Simulation summary

Task: estimate the Boltzmann equation in the hybrid HSE06 result for cubic mercury telluride [F-43m, No. 216] (temperature: 300).
Answer: mode-averaged relative phonon linewidth ⟨Γ/ω⟩ (HSE06 + BTE, 300 K) 4.92 % and proportion of lattice thermal conductivity due to interband phonon tunnelling at room temperature (Boltzmann transport, HSE06) 2.96 %

Q: What does Boltzmann equation in the hybrid HSE06 give for trigonal nickel bromate [P3, No. 143] (temperature: 300)?
A: The mode-averaged relative phonon linewidth ⟨Γ/ω⟩ (HSE06 + BTE, 300 K) is 6.00 % and the proportion of lattice thermal conductivity due to interband phonon tunnelling at room temperature (Boltzmann transport, HSE06) is 37.00 %.

Task: estimate the Boltzmann equation in the hybrid HSE06 result for NiTaO4 [I41md] (temperature: 300).
Answer: mode-averaged relative phonon linewidth ⟨Γ/ω⟩ (HSE06 + BTE, 300 K) 1.54 %

Task: estimate the Boltzmann equation in the hybrid HSE06 result for monoclinic LaCu2O4 [C2/m, No. 12] (temperature: 300).
Answer: mode-averaged relative phonon linewidth ⟨Γ/ω⟩ (HSE06 + BTE, 300 K) 1.79 % and proportion of lattice thermal conductivity due to interband phonon tunnelling at room temperature (Boltzmann transport, HSE06) 5.70 %

Q: What does Boltzmann equation in the hybrid HSE06 give for nickel orthosilicate spinel (temperature: 300)?
A: The mode-averaged relative phonon linewidth ⟨Γ/ω⟩ (HSE06 + BTE, 300 K) is 1.00 % and the proportion of lattice thermal conductivity due to interband phonon tunnelling at room temperature (Boltzmann transport, HSE06) is 1.69 %.

Q: What does Boltzmann equation in the hybrid HSE06 give for rhombohedral MgMnO2 [R-3m, No. 166] (temperature: 300, grain: 20)?
A: The mode-averaged relative phonon linewidth ⟨Γ/ω⟩ (HSE06 + BTE, 300 K) is 2.57 % and the proportion of lattice thermal conductivity due to interband phonon tunnelling at room temperature (Boltzmann transport, HSE06) is 3.18 %.

Task: estimate the Boltzmann equation in the hybrid HSE06 result for Cd2PI [Pna21] (temperature: 300).
Answer: mode-averaged relative phonon linewidth ⟨Γ/ω⟩ (HSE06 + BTE, 300 K) 10.20 %

Task: estimate the Boltzmann equation in the hybrid HSE06 result for BaCdGaF7 [C2/c] (temperature: 300).
Answer: mode-averaged relative phonon linewidth ⟨Γ/ω⟩ (HSE06 + BTE, 300 K) 9.48 %

Q: What does Boltzmann equation in the hybrid HSE06 give for CoS [F-43m] (temperature: 300)?
A: The mode-averaged relative phonon linewidth ⟨Γ/ω⟩ (HSE06 + BTE, 300 K) is 0.90 % and the proportion of lattice thermal conductivity due to interband phonon tunnelling at room temperature (Boltzmann transport, HSE06) is 1.00 %.

Q: What does Boltzmann equation in the hybrid HSE06 give for CsRbAl6Ge2Sb4 [Pm] (temperature: 300)?
A: The mode-averaged relative phonon linewidth ⟨Γ/ω⟩ (HSE06 + BTE, 300 K) is 4.08 % and the proportion of lattice thermal conductivity due to interband phonon tunnelling at room temperature (Boltzmann transport, HSE06) is 15.58 %.

Task: estimate the Boltzmann equation in the hybrid HSE06 result for monoclinic Co2FeAu3O6 [C2/m, No. 12] (temperature: 300).
Answer: mode-averaged relative phonon linewidth ⟨Γ/ω⟩ (HSE06 + BTE, 300 K) 0.76 % and proportion of lattice thermal conductivity due to interband phonon tunnelling at room temperature (Boltzmann transport, HSE06) 0.91 %